Computed values

With PBE, we obtain for a freestanding sheet of chromium ditelluride an E_vac − EF of 5.04 eV.

Calculations on a freestanding sheet of MoVS4 (+2% uniaxial strain in its plane, at right angles to a shortest lattice vector) with r2SCAN yield an E_vac − EF of 6.14 eV.

Calculations on a sheet of ZrSnSe4 (-2.4% biaxial strain in its plane) with r2SCAN yield an E_vac − EF of 5.98 eV.

With PW91, we obtain for a freestanding sheet of Tl3Ga3Se2STe3 (remark: doubtful) an E_vac − EF of 4.66 eV.

With LDA, we obtain for a freestanding sheet of cupric bromide an E_vac − EF of 6.34 eV.

With WC, we obtain for a freestanding sheet of SnReS4 an E_vac − EF of 5.54 eV.

Calculations on a freestanding sheet of TaSnTe4 with PBEsol yield an E_vac − EF of 4.93 eV.

Calculations on a freestanding sheet of WTeSe6 with PBEsol (remark: doubtful) yield an E_vac − EF of 5.30 eV.